Q: What does DFT-r2SCAN give for an O atom (bonded to 2 In and 1 Ga; 3.89 Å from the defect) at an O vacancy holding two H (charge +2; as one H on metal and a hydroxyl; the missing O was bonded to 1 In and 2 Ga; nearest metals Ga at 1.9 Å, In at 1.9 Å, Ga at 3.1 Å, Ga at 3.2 Å and Ga at 3.6 Å) in amorphous In-Ga-Zn oxide (In:Ga:Zn = 2:3:1) (remark: such values missed their lab check; a learned potential made the glass; includes a lasting rearrangement of the glass)?
A: The C_Q(¹⁷O) is 4.84 MHz and the asymmetry parameter η of the electric field gradient tensor is 0.23.

Q: What does BEEF-vdW on rescaled rev-vdW-DF2 geometries give for the Al3Ti(110) slab with one Rh atom substituted at the Ti site 1.3 Å below its Al-terminated surface (remark: the same calculation in rev-vdW-DF2 missed its lab check on pure metals)?
A: The E_sub (Rh replacing Ti, solid Rh and Ti as references) is -0.46 eV and the E_seg (vs. equivalent site 4.0 Å deep, negative when this site is preferred) is 0.10 eV.